DFT results

We ran PBEsol on a (10-10) slab of TiRuP (P-62m, no. 189) (10.7 Å film) and found that its work function is 3.93 eV.
When InSnTe (R-3m, no. 166) is calculated with PET-OMAD-S+D3(BJ) (machine-learned potential) (remark: without LO-TO splitting), the highest zone-center phonon is 204 cm-1.
We ran r2SCAN on aluminum replacing titanium (Al_Ti) in AlB2-type TiB2 (P6/mmm, no. 191) (1 in 8) and found that its lattice constant a is 3.014 Å, its lattice constant c is 3.240 Å, its mean distance from the doped site to its 12 nearest neighbours is 2.373 Å and its change in volume per atom is -0.172 %.
When the (100) surface of MgTl2SiTe4 (I-42m) (8.3 Å film) is calculated with TM (remark: doubtful: it includes the strain energy of another functional's geometry), the surface energy is 0.26 J/m2.
When bismuth replacing tin (Bi_Sn) in Al2SnWO8 (Cm, no. 8) (1 in 4) is calculated with r2SCAN, the net spin moment of the cell is 1 μB and the largest spin moment on one atom is 0.193 μB.
When a neutral antimony antisite on the vanadium site (Sb_V) in NbVGe2Sb2 (P4mm, no. 99) (24-atom cell) is calculated with HISS+SOC, the density of states within about 0.4 eV of the Fermi level is 0.285 states/eV per atom.
When a (010) slab of CaLa2Zn (Immm, no. 71) (10.8 Å film) is calculated with r2SCAN, the surface energy is 0.64 J/m2.
When BaIn (Cmcm, no. 63) is calculated with HSE06, the density of states within about 0.2 eV of the Fermi level is 0.240 states/eV per atom.